First-principles data

Within r²SCAN, a (010) slab of scandium oxide Sc₆O₅ [C2/m] (4.7 Å thick) is found to have a density of states within about 0.2 eV of the Fermi level of 0.590 states/eV per atom.
A (100) slab of Sr-Ag-Zn compound SrAg₂Zn₂ [P4/nmm] (8.9 Å thick) was studied in BEEF-vdW (remark: doubtful), where its density of states within about 0.2 eV of the Fermi level equals 0.484 states/eV per atom.
Within TM, the (100) surface of Ca2Au2Cu [Immm] (8.4 Å film) (remark: doubtful) is found to have a density of states within about 0.2 eV of the Fermi level of 0.418 states/eV per atom.
A (100) slab of strontium bismuth sulfide Sr₃BiS₄ [I4/mmm] (15.0 Å thick) was studied in MS0, where its density of states within about 0.2 eV of the Fermi level equals 0.117 states/eV per atom.
Within vdW-DF, a PbZr₂C MAX phase(112̄0) slab (5.1 Å thick) (remark: doubtful) is found to have a density of states within about 0.2 eV of the Fermi level of 0.645 states/eV per atom.
Within HSEsol, a (110) slab of tin telluride Sn₅Te₆ [C2/m] (12.4 Å thick) is found to have a density of states within about 0.2 eV of the Fermi level of 0.383 states/eV per atom.
A (110) slab of Sc-Pt-Ga-Al compound ScPtGaAl [Cmc2₁] (11.5 Å thick) was studied in r²SCAN-L, where its density of states within about 0.2 eV of the Fermi level equals 0.532 states/eV per atom.
A (112̄0) slab of Co-Ag-Cu compound CoAg₃Cu₂ [P3m1] (6.8 Å thick) was studied in BEEF-vdW, where its density of states within about 0.2 eV of the Fermi level equals 0.520 states/eV per atom and its largest spin moment on one atom equals 1.844 μB.
Sc2HfGa [P4/mmm] was studied in r²SCAN+SOC, where its density of states within about 0.2 eV of the Fermi level equals 0.885 states/eV per atom.
Within r²SCAN, the Ba-Ca compound Ba₈Ca [I4/mmm] is found to have a density of states within about 0.2 eV of the Fermi level of 1.483 states/eV per atom.
A (100) slab of Ru-Rh-Pt compound RuRh₂Pt [I4̄m2] (7.6 Å thick) was studied in r²SCAN, where its density of states within about 0.2 eV of the Fermi level equals 1.662 states/eV per atom.
A (100) slab of Mo-Pt compound MoPt₂ [Immm] (6.9 Å thick) was studied in GGA-PBEsol, where its density of states within about 0.2 eV of the Fermi level equals 1.107 states/eV per atom.
Within optB88-vdW, a two-dimensional crystal of lutetium tin chloride Lu₂SnCl₂ [P3̄m1] (2-layer-thick film) is found to have a density of states within about 0.2 eV of the Fermi level of 0.248 states/eV per atom.
Within HSE06, a thin (100)-oriented layer of iron digermanide (≈9 Å thick, Ge → Si substitution at the outermost Ge sites) is found to have a density of states within about 0.2 eV of the Fermi level of 0.401 states/eV per atom, a spin polarisation near the Fermi level of 11.18 % and a largest spin moment on one atom of 2.631 μB.
Within optB88-vdW, the Sc-Pt-Zn compound Sc₅Pt₄Zn [P4/mmm] is found to have a density of states within about 0.2 eV of the Fermi level of 0.638 states/eV per atom.
The (100) surface of Mg5Zn4 [I4/mmm] (17.5 Å film) was studied in BEEF-vdW, where its density of states within about 0.2 eV of the Fermi level equals 0.399 states/eV per atom.